DFT results

crystal & symmetry & case & theory & remark & ionization potential (IP) [eV] & experiment \\
\hline
wurtzite CdTe & P6$_{3}$mc & (10$\bar{1}$0)-oriented surface, 11.9 Å film & DFT (PBEsol) & - & 5.28 & CdTe (F-43m): ionisation energy = 5.9 eV (photoemission threshold) \\
ScSbSe$_{2}$Te & R3m & sheet, 1 layer & DFT-LDA & doubtful & 4.95 & - \\
InGaSb$_{2}$ & P3m1 & (11$\bar{2}$0)-oriented surface, 4.4 Å film & HSE06 hybrid DFT & - & 5.45 & - \\
SnBiSbTe$_{4}$ & R3m & sheet, 2 layers & HSE03 & doubtful & 5.00 & - \\
LaCuOS & P$\bar{6}$m2 & (11$\bar{2}$0)-oriented surface, 8.0 Å film & HSE06 hybrid DFT & - & 4.22 & - \\
SnSiC$_{2}$ & P3m1 & (11$\bar{2}$0)-oriented surface, 5.0 Å film & DFT (PBEsol) & - & 4.72 & - \\
InTe & R3m & sheet, 1 layer & PBE+D3 & doubtful & 5.43 & - \\
SrZnPF & - & (100) film, about 8 Å thick & HSE06@PBE & - & 4.38 & - \\
InGaSSe & R3m & sheet, 4 layers & r²SCAN+D4 & doubtful & 4.72 & - \\
SnPbSSe & - & sheet & DFT (PBEsol) & - & 4.24 & - \\
Ga$_{3}$AlN$_{4}$ & Cm & (0 1 0)-oriented surface, 6.3 Å film & r2SCAN meta-GGA & - & 6.11 & - \\
MgZnSe$_{2}$ & P6$_{3}$mc & (10$\bar{1}$0)-oriented surface, 10.8 Å film & HSE06 hybrid DFT & - & 6.38 & - \\
LiAlH$_{4}$ & P$\bar{4}$3m & (1 1 0)-oriented surface, 8.5 Å film & DFT (PBEsol) & - & 6.55 & - \\
CdCl$_{2}$ & P$\bar{4}$m2 & sheet, 3 layers & r²SCAN+D3(BJ) & - & 8.20 & - \\
H$_{4}$MgCdO$_{4}$ & C2/m & sheet, 1 layer & r²SCAN+D4 & - & 4.41 & - \\
high-temperature clinoenstatite (MgSiO$_{3}$) & C2/c & (0 0 1)-oriented surface, 5.0 Å film & DFT (PBE) & - & 5.75 & - \\